DFT results

Calculations on TiNiCu$_2$Al$_8$ (P422, no. 89) (biaxially strained by -1.2% in the (110) plane) with GGA-PBEsol yield an a-axis length of 6.058 Å, a unit-cell edge length c of 4.885 Å, a ρ of 4.165 g/cc, a nearest-neighbor distance averaged over all atoms of 2.498 Å, a minimum first-shell distance around Cu of 2.443 Å and a maximum first-shell Cu–neighbour separation r$_{max}$ of 2.608 Å.

Calculations on Sn$_2$ZrTiO$_6$ (P4mm, no. 99) with GGA-PBEsol (remark: doubtful: it includes the strain energy of another functional's geometry) yield a formation energy from the elements of -2.4 eV/atom.